Relaxed structures from a DFT study of B on Ga's site next to Sc on Ga's site in GaN (P63mc)

They can include metastable forms and reference structures, such as a clean host or a free molecule. Learned potentials proposed many of the starting structures, and made any amorphous part.

A periodic cell (BGa148N150Sc), relaxed in DD-r2SCAN (18.4% exact exchange):
300
Lattice="15.8551 0 0 -7.9275 13.7309 0 0 0 15.4707" pbc="T T T"
Ga 0 1.83 -0.001
Ga 12.682 1.83 -0.001
Ga -1.586 4.577 -0.001
Ga 1.585 4.576 0
Ga 4.756 4.576 -0.001
Ga 7.927 4.576 -0.001
Ga 11.097 4.576 0
Ga -3.172 7.326 0.005
Ga 0 7.326 0.005
Ga 3.17 7.323 0
Ga 6.341 7.323 -0.001
Ga 9.513 7.323 0
Ga -4.754 10.073 0.002
Ga 1.581 10.073 0.002
Ga 4.755 10.071 -0.001
Ga 7.927 10.071 -0.001
Ga 6.341 12.816 0
N 0.001 1.83 1.944
N 3.176 1.827 1.946
N 6.341 1.825 1.946
N 9.506 1.827 1.946
N 12.682 1.83 1.944
N -1.586 4.578 1.944
N 1.586 4.577 1.946
N 4.756 4.577 1.944
N 7.927 4.577 1.944
N 11.097 4.577 1.946
N 3.17 7.324 1.945
N 6.341 7.324 1.944
N 9.513 7.324 1.945
N -1.586 10.069 1.935
N 4.755 10.072 1.945
N 7.928 10.072 1.945
N -6.336 12.813 1.945
N -3.171 12.817 1.938
N -0.001 12.817 1.938
N 3.164 12.813 1.945
N 6.341 12.815 1.946
N -3.171 7.33 1.953
N -0.001 7.33 1.953
N -4.751 10.074 1.953
N 1.579 10.074 1.953
Ga 1.587 0.915 2.577
Ga 4.758 0.907 2.589
Ga 7.924 0.907 2.589
Ga 11.095 0.915 2.577
Ga 14.269 0.916 2.578
Ga -0.001 3.661 2.578
Ga 3.171 3.659 2.578
Ga 6.341 3.659 2.574
Ga 9.511 3.659 2.578
Ga 12.683 3.661 2.578
Ga -1.586 6.409 2.579
Ga 1.584 6.41 2.58
Ga 4.756 6.408 2.577
Ga 7.927 6.408 2.577
Ga 11.099 6.41 2.58
Ga -3.161 9.163 2.595
Ga -0.011 9.163 2.595
Ga 3.168 9.156 2.575
Ga 6.341 9.156 2.577
Ga 9.515 9.156 2.575
Ga -4.748 11.906 2.59
Ga -1.586 11.897 2.563
Ga 1.575 11.906 2.591
Ga 4.752 11.902 2.579
Ga 7.93 11.902 2.579
N 1.587 0.915 4.522
N 4.762 0.896 4.541
N 7.921 0.896 4.541
N 11.095 0.915 4.522
N 14.269 0.917 4.523
N -0.001 3.662 4.523
N 3.172 3.656 4.525
N 6.341 3.661 4.519
N 9.511 3.656 4.525
N 12.684 3.662 4.523
N -1.586 6.408 4.522
N 1.581 6.412 4.526
N 4.755 6.409 4.522
N 7.928 6.409 4.522
N 11.102 6.412 4.526
N 3.168 9.157 4.519
N 6.341 9.157 4.521
N 9.514 9.157 4.519
N -4.734 11.911 4.542
N -1.586 11.896 4.491
N 1.562 11.911 4.542
N 4.749 11.905 4.526
N 7.934 11.905 4.526
N -3.151 9.173 4.552
N -0.021 9.173 4.552
Ga 0.002 1.83 5.155
Ga 3.177 1.822 5.158
Ga 6.341 1.833 5.157
Ga 9.506 1.822 5.158
Ga 12.681 1.83 5.155
Ga -1.586 4.579 5.157
Ga 1.585 4.577 5.156
Ga 4.756 4.577 5.154
Ga 7.927 4.577 5.154
Ga 11.097 4.577 5.156
Ga -3.166 7.332 5.156
Ga -0.007 7.332 5.156
Ga 3.169 7.326 5.156
Ga 6.341 7.325 5.156
Ga 9.514 7.326 5.156
Ga -4.758 10.074 5.153
Ga -1.586 10.125 5.229
Ga 1.586 10.074 5.153
Ga 4.755 10.072 5.154
Ga 7.928 10.072 5.154
Ga -6.329 12.817 5.161
Ga -3.126 12.794 5.199
Ga -0.047 12.794 5.199
Ga 3.157 12.817 5.161
Ga 6.341 12.817 5.157
N 0.006 1.827 7.101
N 3.2 1.797 7.102
N 6.341 1.839 7.096
N 9.483 1.797 7.102
N 12.676 1.827 7.101
N -1.586 4.583 7.103
N 1.588 4.577 7.101
N 4.756 4.577 7.098
N 7.927 4.577 7.098
N 11.095 4.577 7.101
N 3.168 7.328 7.1
N 6.341 7.326 7.101
N 9.515 7.328 7.1
N -3.157 7.359 7.098
N -0.016 7.359 7.098
N -4.767 10.076 7.089
N 1.594 10.076 7.089
N 4.755 10.074 7.097
N 7.928 10.074 7.097
N -6.291 12.809 7.106
N 3.119 12.809 7.106
N 6.341 12.813 7.103
N -1.586 10.326 7.226
N -2.951 12.706 7.169
N -0.222 12.706 7.169
Ga 1.598 0.91 7.735
Ga 4.802 0.871 7.731
Ga 7.881 0.871 7.731
Ga 11.085 0.91 7.735
Ga 14.269 0.915 7.733
Ga 3.179 3.647 7.73
Ga 9.504 3.647 7.73
Ga 0.001 3.662 7.734
Ga 6.341 3.664 7.733
Ga 12.682 3.662 7.734
Ga -1.586 6.42 7.735
Ga 1.578 6.419 7.732
Ga 4.754 6.409 7.733
Ga 7.929 6.409 7.733
Ga 11.105 6.419 7.732
Ga -3.172 9.208 7.72
Ga -0.001 9.208 7.72
Ga 3.172 9.159 7.733
Ga 6.341 9.16 7.732
Ga 9.511 9.159 7.733
Ga -4.678 11.891 7.732
Ga 1.505 11.891 7.732
Ga 4.736 11.903 7.731
Ga 7.947 11.903 7.731
B -1.586 11.981 7.744
N -1.586 12.046 9.352
N -3.265 9.103 9.646
N 0.093 9.103 9.646
N 1.585 0.916 9.678
N 4.751 0.943 9.669
N 7.931 0.943 9.669
N 11.097 0.916 9.678
N 14.269 0.916 9.678
N -0.001 3.659 9.679
N 3.172 3.661 9.674
N 6.341 3.671 9.677
N 9.51 3.661 9.674
N 12.683 3.659 9.679
N -1.586 6.407 9.68
N 1.597 6.39 9.675
N 4.758 6.408 9.678
N 7.925 6.408 9.678
N 11.086 6.39 9.675
N 3.195 9.152 9.676
N 6.341 9.155 9.677
N 9.487 9.152 9.676
N -4.749 11.897 9.673
N 1.576 11.897 9.673
N 4.753 11.904 9.676
N 7.93 11.904 9.676
Sc -1.586 10.131 10.183
Ga -3.152 12.839 10.234
Ga -0.021 12.839 10.234
Ga -0.001 1.829 10.312
Ga 3.168 1.836 10.309
Ga 6.341 1.844 10.307
Ga 9.515 1.836 10.309
Ga 12.684 1.829 10.312
Ga -1.586 4.575 10.313
Ga 1.589 4.569 10.311
Ga 4.755 4.579 10.311
Ga 7.928 4.579 10.311
Ga 11.094 4.569 10.311
Ga -3.19 7.303 10.309
Ga 0.017 7.303 10.309
Ga 3.173 7.321 10.311
Ga 6.341 7.325 10.311
Ga 9.509 7.321 10.311
Ga -4.791 10.061 10.31
Ga 1.619 10.061 10.31
Ga 4.765 10.073 10.314
Ga 7.918 10.073 10.314
Ga -6.336 12.816 10.306
Ga 3.164 12.816 10.306
Ga 6.341 12.817 10.308
N 6.341 1.834 12.249
N -3.154 12.807 12.201
N -0.019 12.807 12.201
N 0 1.829 12.258
N 3.171 1.829 12.254
N 9.511 1.829 12.254
N 12.683 1.829 12.258
N -1.586 4.576 12.258
N 1.587 4.574 12.258
N 4.756 4.577 12.257
N 7.927 4.577 12.257
N 11.096 4.574 12.258
N -3.173 7.32 12.256
N 0.001 7.32 12.256
N 3.17 7.324 12.257
N 6.341 7.324 12.257
N 9.513 7.324 12.257
N -4.761 10.067 12.253
N -1.586 10.077 12.276
N 1.589 10.067 12.253
N 4.757 10.071 12.259
N 7.926 10.071 12.259
N -6.338 12.815 12.251
N 3.166 12.815 12.251
N 6.341 12.815 12.255
Ga 1.587 0.914 12.889
Ga 4.759 0.907 12.87
Ga 7.923 0.907 12.87
Ga 11.096 0.914 12.889
Ga 14.269 0.914 12.891
Ga 0 3.66 12.891
Ga 3.172 3.659 12.892
Ga 6.341 3.661 12.891
Ga 9.511 3.659 12.892
Ga 12.683 3.66 12.891
Ga -1.586 6.408 12.891
Ga 1.585 6.406 12.893
Ga 4.756 6.408 12.89
Ga 7.927 6.408 12.89
Ga 11.097 6.406 12.893
Ga -3.171 9.154 12.889
Ga -0.002 9.154 12.889
Ga 3.172 9.154 12.894
Ga 6.341 9.155 12.893
Ga 9.511 9.154 12.894
Ga -4.746 11.901 12.869
Ga -1.586 11.902 12.897
Ga 1.573 11.901 12.869
Ga 4.753 11.902 12.89
Ga 7.93 11.902 12.89
N 1.587 0.914 14.836
N 4.757 0.911 14.82
N 7.926 0.911 14.82
N 11.096 0.914 14.836
N 14.269 0.915 14.836
N 0 3.661 14.837
N 3.171 3.659 14.837
N 6.341 3.659 14.837
N 9.512 3.659 14.837
N 12.683 3.661 14.837
N -1.586 6.41 14.839
N 1.584 6.407 14.839
N 4.756 6.408 14.836
N 7.927 6.408 14.836
N 11.098 6.407 14.839
N -3.175 9.152 14.836
N 0.003 9.152 14.836
N 3.169 9.156 14.84
N 6.341 9.155 14.838
N 9.514 9.156 14.84
N -4.751 11.901 14.821
N -1.586 11.905 14.836
N 1.579 11.901 14.821
N 4.754 11.902 14.836
N 7.929 11.902 14.836
Ga 3.175 1.827 15.467
Ga 6.341 1.825 15.465
Ga 9.508 1.827 15.467
Ga -1.586 10.067 15.46
Ga -6.337 12.813 15.467
Ga -3.173 12.817 15.467
Ga 0.001 12.817 15.467
Ga 3.164 12.813 15.467

A periodic cell (BGa148N150Sc, charge +1, net moment 1 μB), relaxed in r2SCAN:
300
Lattice="15.919 0 0 -7.9595 13.7863 0 0 0 15.5531" pbc="T T T"
Ga -0.001 1.837 0.001
Ga 3.186 1.837 0.003
Ga 6.366 1.838 0.003
Ga 9.547 1.837 0.003
Ga 12.733 1.837 0.001
Ga 1.591 4.594 -0.001
Ga 4.774 4.6 0.002
Ga 7.958 4.6 0.002
Ga 11.142 4.594 -0.001
Ga 3.182 7.355 -0.001
Ga 6.366 7.357 0
Ga 9.55 7.355 -0.001
Ga 4.774 10.114 0.002
Ga 7.958 10.114 0.002
Ga -6.363 12.866 0.003
Ga -3.186 12.871 0.004
Ga -0.001 12.871 0.004
Ga 3.177 12.866 0.003
Ga 6.366 12.868 0.004
N -1.593 4.588 1.95
N -3.187 7.345 1.946
N 0 7.345 1.946
N -1.593 10.101 1.945
N 0.001 1.833 1.955
N 3.191 1.832 1.96
N 6.366 1.836 1.962
N 9.542 1.832 1.96
N 12.731 1.833 1.955
N 1.593 4.59 1.952
N 4.775 4.598 1.955
N 7.958 4.598 1.955
N 11.14 4.59 1.952
N 3.182 7.355 1.952
N 6.366 7.356 1.953
N 9.551 7.355 1.952
N -4.775 10.118 1.956
N 1.588 10.118 1.956
N 4.773 10.113 1.956
N 7.959 10.113 1.956
N -6.358 12.862 1.962
N -3.18 12.866 1.958
N -0.007 12.866 1.958
N 3.171 12.862 1.962
N 6.366 12.865 1.959
Ga 1.593 0.916 2.593
Ga 4.779 0.912 2.605
Ga 7.953 0.912 2.605
Ga 11.139 0.916 2.593
Ga 14.326 0.917 2.593
Ga 0 3.671 2.589
Ga 3.186 3.674 2.59
Ga 6.366 3.68 2.589
Ga 9.546 3.674 2.59
Ga 12.733 3.671 2.589
Ga -1.593 6.425 2.581
Ga 1.594 6.428 2.584
Ga 4.775 6.438 2.59
Ga 7.958 6.438 2.59
Ga 11.138 6.428 2.584
Ga -3.189 9.182 2.577
Ga 0.002 9.182 2.577
Ga 3.182 9.193 2.588
Ga 6.366 9.194 2.591
Ga 9.551 9.193 2.588
Ga -1.593 11.936 2.579
Ga -4.764 11.952 2.61
Ga 1.577 11.952 2.61
Ga 4.77 11.95 2.596
Ga 7.962 11.95 2.596
N 1.597 0.915 4.549
N 11.136 0.915 4.549
N 14.326 0.917 4.547
N 0.001 3.668 4.544
N 3.19 3.668 4.545
N 6.366 3.683 4.544
N 9.542 3.668 4.545
N 12.731 3.668 4.544
N -1.593 6.42 4.536
N 1.598 6.423 4.538
N 4.775 6.439 4.544
N 7.958 6.439 4.544
N 11.135 6.423 4.538
N -3.193 9.172 4.533
N 0.006 9.172 4.533
N 3.179 9.196 4.543
N 6.366 9.198 4.545
N 9.553 9.196 4.543
N -1.593 11.91 4.538
N 4.788 0.898 4.573
N 7.945 0.898 4.573
N -4.738 11.96 4.584
N 1.551 11.96 4.584
N 4.763 11.955 4.554
N 7.97 11.955 4.554
Ga -1.593 10.079 5.145
Ga 0.001 1.831 5.183
Ga 3.188 1.831 5.179
Ga 9.545 1.831 5.179
Ga 12.731 1.831 5.183
Ga 6.366 1.855 5.186
Ga -1.593 4.582 5.178
Ga 1.594 4.585 5.177
Ga 4.774 4.603 5.181
Ga 7.959 4.603 5.181
Ga 11.138 4.585 5.177
Ga -3.189 7.331 5.164
Ga 0.002 7.331 5.164
Ga 3.181 7.355 5.179
Ga 6.366 7.359 5.182
Ga 9.551 7.355 5.179
Ga -4.773 10.108 5.174
Ga 1.587 10.108 5.174
Ga 4.773 10.114 5.181
Ga 7.96 10.114 5.181
Ga -6.35 12.867 5.194
Ga -3.125 12.851 5.227
Ga -0.062 12.851 5.227
Ga 3.164 12.867 5.194
Ga 6.366 12.867 5.186
N 0.006 1.824 7.138
N 3.196 1.824 7.135
N 9.536 1.824 7.135
N 12.726 1.824 7.138
N 6.366 1.88 7.14
N -1.593 4.577 7.134
N 1.595 4.579 7.132
N 4.77 4.61 7.135
N 7.963 4.61 7.135
N 11.137 4.579 7.132
N -3.192 7.311 7.119
N 0.006 7.311 7.119
N 3.177 7.363 7.135
N 6.366 7.365 7.136
N 9.555 7.363 7.135
N -1.593 9.852 7.083
N -4.771 10.122 7.128
N 1.585 10.122 7.128
N 4.772 10.119 7.134
N 7.961 10.119 7.134
N 6.366 12.862 7.141
N -2.927 12.824 7.236
N -0.26 12.824 7.236
N -6.298 12.859 7.15
N 3.112 12.859 7.15
Ga 1.6 0.914 7.783
Ga 11.133 0.914 7.783
Ga 14.326 0.915 7.777
Ga 4.794 0.973 7.792
Ga 7.939 0.973 7.792
Ga 0.002 3.664 7.776
Ga 3.19 3.677 7.777
Ga 6.366 3.716 7.781
Ga 9.543 3.677 7.777
Ga 12.731 3.664 7.776
Ga -1.593 6.41 7.772
Ga 1.607 6.412 7.776
Ga 4.774 6.449 7.775
Ga 7.959 6.449 7.775
Ga 11.125 6.412 7.776
Ga -3.255 9.132 7.769
Ga 0.069 9.132 7.769
Ga 3.189 9.201 7.774
Ga 6.366 9.204 7.775
Ga 9.544 9.201 7.774
Ga -4.687 11.941 7.795
Ga 1.501 11.941 7.795
Ga 4.752 11.953 7.775
Ga 7.981 11.953 7.775
B -1.593 12.516 7.918
N -1.593 12.203 9.375
N 1.594 0.924 9.732
N 11.139 0.924 9.732
N 14.326 0.921 9.729
N 4.765 0.976 9.731
N 7.967 0.976 9.731
N 0 3.674 9.728
N 3.184 3.688 9.727
N 6.366 3.703 9.731
N 9.549 3.688 9.727
N 12.732 3.674 9.728
N -1.593 6.431 9.724
N 1.601 6.422 9.726
N 4.775 6.445 9.728
N 7.957 6.445 9.728
N 11.131 6.422 9.726
N -3.261 9.149 9.699
N 0.074 9.149 9.699
N 3.2 9.197 9.725
N 6.366 9.2 9.727
N 9.532 9.197 9.725
N -4.761 11.952 9.734
N 1.574 11.952 9.734
N 4.769 11.956 9.727
N 7.964 11.956 9.727
Sc -1.593 10.216 10.217
Ga -3.2 12.932 10.325
Ga 0.014 12.932 10.325
Ga -0.004 1.838 10.372
Ga 12.736 1.838 10.372
Ga 3.167 1.864 10.38
Ga 6.366 1.878 10.381
Ga 9.566 1.864 10.38
Ga -1.593 4.589 10.368
Ga 1.59 4.593 10.372
Ga 4.771 4.612 10.373
Ga 7.961 4.612 10.373
Ga 11.142 4.593 10.372
Ga -3.197 7.33 10.369
Ga 0.01 7.33 10.369
Ga 3.184 7.357 10.368
Ga 6.366 7.363 10.369
Ga 9.548 7.357 10.368
Ga -4.808 10.104 10.375
Ga 1.621 10.104 10.375
Ga 4.782 10.118 10.372
Ga 7.95 10.118 10.372
Ga -6.369 12.874 10.369
Ga 3.182 12.874 10.369
Ga 6.366 12.871 10.367
N -0.001 1.837 12.324
N 3.182 1.842 12.327
N 6.366 1.85 12.324
N 9.551 1.842 12.327
N 12.733 1.837 12.324
N -1.593 4.594 12.319
N 1.591 4.596 12.323
N 4.773 4.602 12.325
N 7.959 4.602 12.325
N 11.142 4.596 12.323
N -3.185 7.354 12.318
N -0.002 7.354 12.318
N 3.181 7.359 12.32
N 6.366 7.359 12.322
N 9.551 7.359 12.32
N -4.778 10.113 12.319
N -1.593 10.131 12.309
N 1.592 10.113 12.319
N 4.774 10.116 12.323
N 7.958 10.116 12.323
N -6.364 12.87 12.319
N -3.168 12.871 12.278
N -0.018 12.871 12.277
N 3.177 12.87 12.319
N 6.366 12.868 12.321
Ga -4.77 11.953 12.948
Ga 1.583 11.953 12.948
Ga 1.59 0.921 12.967
Ga 4.777 0.925 12.956
Ga 7.956 0.925 12.956
Ga 11.142 0.921 12.967
Ga 14.326 0.919 12.964
Ga -0.001 3.676 12.962
Ga 3.183 3.682 12.968
Ga 6.366 3.688 12.968
Ga 9.549 3.682 12.968
Ga 12.734 3.676 12.962
Ga -1.593 6.432 12.958
Ga 1.592 6.435 12.961
Ga 4.774 6.441 12.962
Ga 7.958 6.441 12.962
Ga 11.14 6.435 12.961
Ga -3.18 9.196 12.952
Ga -0.006 9.196 12.952
Ga 3.185 9.194 12.965
Ga 6.366 9.197 12.964
Ga 9.548 9.194 12.965
Ga -1.593 11.955 12.971
Ga 4.773 11.952 12.964
Ga 7.96 11.952 12.964
N 1.594 0.918 14.919
N 4.777 0.917 14.909
N 7.956 0.917 14.909
N 11.139 0.918 14.919
N 14.326 0.919 14.916
N 0 3.674 14.914
N 3.185 3.675 14.919
N 6.366 3.677 14.92
N 9.548 3.675 14.919
N 12.733 3.674 14.914
N -1.593 6.432 14.91
N 1.592 6.433 14.913
N 4.775 6.437 14.914
N 7.958 6.437 14.914
N 11.14 6.433 14.913
N -3.187 9.191 14.908
N 0 9.191 14.908
N 3.181 9.195 14.917
N 6.366 9.196 14.916
N 9.551 9.195 14.917
N -4.769 11.953 14.903
N -1.593 11.954 14.915
N 1.583 11.953 14.903
N 4.771 11.952 14.917
N 7.961 11.952 14.917
Ga -1.593 4.592 15.55
Ga -3.186 7.35 15.546
Ga -0.001 7.35 15.546
Ga -1.593 10.107 15.542
Ga -4.775 10.116 15.55
Ga 1.589 10.116 15.55

A periodic cell (BGa148N150Sc), relaxed in r2SCAN:
300
Lattice="15.919 0 0 -7.9595 13.7863 0 0 0 15.5531" pbc="T T T"
Ga 0 1.837 -0.001
Ga 12.733 1.837 -0.001
Ga -1.593 4.596 0
Ga 1.591 4.594 0.001
Ga 4.774 4.595 0
Ga 7.958 4.595 0
Ga 11.141 4.594 0.001
Ga -3.186 7.355 0.006
Ga -0.001 7.355 0.006
Ga 3.182 7.353 0.001
Ga 6.366 7.353 0
Ga 9.551 7.353 0.001
Ga -4.773 10.114 0.003
Ga 1.587 10.114 0.003
Ga 4.774 10.112 0
Ga 7.959 10.112 0
Ga 6.366 12.867 0
N -1.593 10.11 1.944
N -3.185 12.868 1.947
N -0.002 12.868 1.947
N 0 1.838 1.954
N 3.189 1.835 1.955
N 6.366 1.833 1.955
N 9.544 1.835 1.955
N 12.732 1.838 1.953
N -1.593 4.596 1.954
N 1.591 4.596 1.956
N 4.774 4.595 1.953
N 7.958 4.595 1.953
N 11.141 4.596 1.956
N -3.185 7.36 1.962
N -0.002 7.36 1.962
N 3.182 7.354 1.954
N 6.366 7.354 1.953
N 9.551 7.354 1.954
N -4.771 10.115 1.963
N 1.584 10.115 1.963
N 4.774 10.112 1.954
N 7.959 10.112 1.954
N -6.362 12.865 1.955
N 3.176 12.865 1.955
N 6.366 12.867 1.955
Ga 1.593 0.918 2.592
Ga 4.777 0.91 2.603
Ga 7.956 0.91 2.603
Ga 11.139 0.918 2.592
Ga 14.326 0.92 2.593
Ga -0.001 3.676 2.593
Ga 3.184 3.674 2.593
Ga 6.366 3.674 2.589
Ga 9.549 3.674 2.593
Ga 12.734 3.676 2.593
Ga -1.593 6.435 2.594
Ga 1.59 6.436 2.595
Ga 4.774 6.434 2.592
Ga 7.958 6.434 2.592
Ga 11.143 6.436 2.595
Ga -3.175 9.2 2.609
Ga -0.012 9.2 2.609
Ga 3.18 9.193 2.59
Ga 6.366 9.193 2.591
Ga 9.552 9.193 2.59
Ga -1.593 11.946 2.578
Ga -4.767 11.954 2.605
Ga 1.581 11.954 2.605
Ga 4.771 11.951 2.594
Ga 7.962 11.951 2.594
N 1.593 0.919 4.545
N 11.14 0.919 4.545
N 14.326 0.92 4.546
N -0.002 3.677 4.546
N 3.184 3.671 4.548
N 6.366 3.676 4.542
N 9.549 3.671 4.548
N 12.734 3.677 4.546
N -1.593 6.434 4.545
N 1.587 6.438 4.549
N 4.773 6.435 4.546
N 7.959 6.435 4.546
N 11.146 6.438 4.549
N 3.181 9.194 4.542
N 6.366 9.194 4.545
N 9.552 9.194 4.542
N -1.593 11.945 4.514
N 4.767 11.953 4.549
N 7.965 11.953 4.549
N 4.78 0.899 4.564
N 7.952 0.899 4.564
N -3.165 9.21 4.575
N -0.022 9.21 4.575
N -4.754 11.96 4.566
N 1.567 11.96 4.566
Ga 0.001 1.838 5.184
Ga 3.189 1.829 5.186
Ga 6.366 1.84 5.185
Ga 9.544 1.829 5.186
Ga 12.732 1.838 5.184
Ga -1.593 4.597 5.185
Ga 1.591 4.596 5.184
Ga 4.775 4.596 5.183
Ga 7.958 4.596 5.183
Ga 11.142 4.596 5.184
Ga -3.179 7.362 5.185
Ga -0.007 7.362 5.185
Ga 3.181 7.356 5.184
Ga 6.366 7.355 5.184
Ga 9.552 7.356 5.184
Ga -4.778 10.115 5.181
Ga 1.592 10.115 5.181
Ga 4.773 10.113 5.183
Ga 7.959 10.113 5.183
Ga -3.139 12.845 5.228
Ga -0.048 12.845 5.228
Ga -6.355 12.869 5.189
Ga 3.169 12.869 5.189
Ga 6.366 12.868 5.185
Ga -1.593 10.165 5.257
N 0.006 1.834 7.138
N 3.212 1.804 7.139
N 6.366 1.847 7.133
N 9.521 1.804 7.139
N 12.727 1.834 7.138
N -1.593 4.602 7.139
N 1.594 4.596 7.138
N 4.774 4.596 7.135
N 7.958 4.596 7.135
N 11.139 4.596 7.138
N -3.17 7.389 7.135
N -0.017 7.389 7.135
N 3.18 7.357 7.137
N 6.366 7.356 7.138
N 9.553 7.357 7.137
N -4.786 10.117 7.126
N 1.599 10.117 7.126
N 4.773 10.114 7.134
N 7.959 10.114 7.134
N -6.317 12.861 7.143
N 3.13 12.861 7.143
N 6.366 12.865 7.14
N -2.96 12.756 7.207
N -0.227 12.756 7.207
N -1.593 10.373 7.263
Ga 1.603 0.914 7.777
Ga 4.82 0.874 7.773
Ga 7.912 0.874 7.773
Ga 11.129 0.914 7.777
Ga 14.326 0.919 7.775
Ga 0 3.677 7.776
Ga 3.191 3.662 7.773
Ga 6.366 3.679 7.775
Ga 9.541 3.662 7.773
Ga 12.732 3.677 7.776
Ga -1.593 6.446 7.777
Ga 1.583 6.446 7.774
Ga 4.772 6.435 7.775
Ga 7.96 6.435 7.775
Ga 11.149 6.446 7.774
Ga -3.183 9.247 7.762
Ga -0.003 9.247 7.762
Ga 3.183 9.196 7.775
Ga 6.366 9.197 7.775
Ga 9.549 9.196 7.775
Ga -4.697 11.94 7.774
Ga 1.51 11.94 7.774
B -1.593 12.03 7.784
Ga 4.754 11.951 7.773
Ga 7.978 11.951 7.773
N -1.593 12.09 9.396
N 1.591 0.92 9.728
N 4.77 0.945 9.72
N 7.963 0.945 9.72
N 11.142 0.92 9.728
N 14.326 0.92 9.728
N -0.001 3.674 9.73
N 3.185 3.675 9.725
N 6.366 3.685 9.727
N 9.548 3.675 9.725
N 12.734 3.674 9.73
N -1.593 6.433 9.73
N 1.602 6.417 9.726
N 4.776 6.434 9.728
N 7.956 6.434 9.728
N 11.131 6.417 9.726
N -3.276 9.141 9.698
N 0.089 9.141 9.698
N 3.207 9.189 9.727
N 6.366 9.192 9.728
N 9.526 9.189 9.727
N -4.769 11.945 9.723
N 1.582 11.945 9.723
N 4.771 11.952 9.727
N 7.961 11.952 9.727
Sc -1.593 10.173 10.243
Ga -3.164 12.888 10.289
Ga -0.023 12.888 10.289
Ga -0.001 1.836 10.368
Ga 3.18 1.843 10.364
Ga 9.553 1.843 10.364
Ga 12.734 1.836 10.368
Ga 6.366 1.851 10.362
Ga -1.593 4.593 10.368
Ga 1.595 4.587 10.367
Ga 4.774 4.597 10.367
Ga 7.959 4.597 10.367
Ga 11.138 4.587 10.367
Ga -3.202 7.333 10.364
Ga 0.016 7.333 10.364
Ga 3.185 7.351 10.367
Ga 6.366 7.354 10.367
Ga 9.547 7.351 10.367
Ga -4.81 10.102 10.365
Ga 1.623 10.102 10.365
Ga 4.783 10.113 10.369
Ga 7.949 10.113 10.369
Ga -6.362 12.868 10.361
Ga 3.176 12.868 10.361
Ga 6.366 12.869 10.364
N -0.001 1.837 12.322
N 3.184 1.836 12.318
N 6.366 1.841 12.313
N 9.549 1.836 12.318
N 12.733 1.837 12.322
N -1.593 4.594 12.323
N 1.592 4.593 12.322
N 4.774 4.595 12.321
N 7.958 4.595 12.321
N 11.14 4.593 12.322
N -3.187 7.35 12.32
N 0 7.35 12.32
N 3.182 7.353 12.322
N 6.366 7.354 12.321
N 9.55 7.353 12.322
N -4.781 10.107 12.317
N -1.593 10.118 12.34
N 1.594 10.107 12.317
N 4.775 10.111 12.323
N 7.957 10.111 12.323
N -6.364 12.867 12.316
N -3.167 12.859 12.265
N -0.02 12.859 12.265
N 3.178 12.867 12.316
N 6.366 12.867 12.319
Ga 4.778 0.911 12.939
Ga 7.954 0.911 12.939
Ga -4.765 11.949 12.938
Ga 1.579 11.949 12.938
Ga 1.592 0.918 12.959
Ga 11.14 0.918 12.959
Ga 14.326 0.918 12.96
Ga -0.001 3.675 12.961
Ga 3.184 3.673 12.961
Ga 6.366 3.676 12.96
Ga 9.549 3.673 12.961
Ga 12.733 3.675 12.961
Ga -1.593 6.434 12.961
Ga 1.591 6.432 12.962
Ga 4.774 6.434 12.96
Ga 7.958 6.434 12.96
Ga 11.141 6.432 12.962
Ga -3.184 9.191 12.958
Ga -0.003 9.191 12.958
Ga 3.184 9.191 12.964
Ga 6.366 9.192 12.962
Ga 9.549 9.191 12.964
Ga -1.593 11.949 12.966
Ga 4.772 11.95 12.959
Ga 7.961 11.95 12.959
N 1.592 0.918 14.914
N 4.775 0.915 14.898
N 7.957 0.915 14.898
N 11.14 0.918 14.914
N 14.326 0.919 14.914
N -0.001 3.676 14.915
N 3.183 3.674 14.915
N 6.366 3.673 14.915
N 9.549 3.674 14.915
N 12.733 3.676 14.915
N -1.593 6.436 14.917
N 1.59 6.433 14.917
N 4.774 6.434 14.914
N 7.958 6.434 14.914
N 11.143 6.433 14.917
N -3.189 9.189 14.915
N 0.002 9.189 14.915
N 3.181 9.193 14.918
N 6.366 9.192 14.916
N 9.552 9.193 14.918
N -4.771 11.949 14.898
N 1.585 11.949 14.898
N -1.593 11.953 14.915
N 4.773 11.95 14.914
N 7.96 11.95 14.914
Ga 6.366 1.832 15.548
Ga -1.593 10.108 15.543
Ga 3.187 1.835 15.551
Ga 9.546 1.835 15.551
Ga -6.363 12.865 15.55
Ga -3.187 12.869 15.55
Ga 0 12.869 15.55
Ga 3.176 12.865 15.55
